Calculated properties

rev-vdW-DF2 predicts that CaB2F8 (space group P-3m1) (+1.6% biaxial strain in the (0001) plane) (remark: doubtful) has a hole mass (harmonic mean over directions) of 7.070 m_e.
DFT-LDA predicts that Ga<sub>4</sub>Sb<sub>3</sub>PS<sub>4</sub> (space group Cm) has a hole mass (harmonic mean over directions) of 0.476 m_e.
r2SCAN meta-GGA predicts that IrCdCsCl<sub>6</sub> (space group P312) (remark: doubtful) has a hole mass (harmonic mean over directions) of 3.159 m_e.
r2SCAN meta-GGA gives Ga2Se3 (space group P61) a hole mass (harmonic mean over directions) of 0.598 m_e.
vdW-DF3-opt2 gives Zn<sub>2</sub>PbSrO<sub>2</sub>S<sub>2</sub> (space group P3m1) (remark: doubtful) a hole mass (harmonic mean over directions) of 1.394 m_e.
mBJ predicts that ordered Al<sub>0.625</sub>Ga<sub>0.375</sub>N (space group C222) (+0.75% uniaxial strain along [100]) (remark: doubtful) has a hole mass (harmonic mean over directions) of 0.648 m_e.
GGA-PBEsol gives LaCN<sub>2</sub>Cl (space group P2<sub>1</sub>/m) (-1.2% biaxial strain in the (001) plane) (remark: doubtful) a hole mass (harmonic mean over directions) of 0.867 m_e.
r2SCAN meta-GGA predicts that CdK<sub>2</sub>GeSe<sub>4</sub> (space group I-4) has a hole mass (harmonic mean over directions) of 0.736 m_e and a median energy of the optical transitions of 5.569 eV.
PBEsol+U predicts that MoV<sub>2</sub>O<sub>8</sub> (space group Cmm2) has a hole mass (harmonic mean over directions) of 1.867 m_e.
rVV10 gives silicon tetrachloride (space group I-43m) (at 1.5 GPa) a hole mass (harmonic mean over directions) of 1.517 m_e.
GGA-PBEsol gives Pb2SnZr3O9 (space group P4/mmm) (on the lattice of Pb2SnTi3O9) a hole mass (harmonic mean over directions) of 0.373 m_e.
r2SCAN meta-GGA gives ordered Zr<sub>0.25</sub>Ti<sub>0.75</sub>O<sub>2</sub> (space group Pm) (+1.2% uniaxial strain along [010]) a hole mass (harmonic mean over directions) of 1.504 m_e, an energy relative to the unstrained cell of 1.551 meV/atom and a uniaxial stress, positive in tension of 3.550 GPa.
r2SCAN+D3(BJ) gives Ti<sub>2</sub>HfS<sub>6</sub> (space group C2/m) (on the lattice of HfZr2S6) a hole mass (harmonic mean over directions) of 0.803 m_e.
GGA-PBEsol predicts that Al<sub>8</sub>PAs<sub>5</sub>Sb<sub>2</sub> (space group R3m) (-0.5% biaxial strain in the (11-20) plane) (remark: doubtful: the gap is so narrow that the bands may be inverted) has a hole mass (harmonic mean over directions) of 0.276 m_e.
rVV10 gives C14H8N2Se3 (space group Pca21) (at 8 GPa) a hole mass (harmonic mean over directions) of 0.950 m_e.
HSE06 hybrid DFT gives Zn<sub>3</sub>PbSSe<sub>3</sub> (space group Pmm2) (+1% uniaxial strain along [010]) (remark: doubtful) a hole mass (harmonic mean over directions) of 0.670 m_e.